GaAl3N2SbAs in Cm was studied in HSE06 (remark: doubtful: it includes the strain energy of another functional's geometry), where its enthalpy of mixing ΔH_mix from the Cmm2 end members GaAl3N2Sb2 and GaAl3N2As2 equals 58.71 meV atom⁻¹.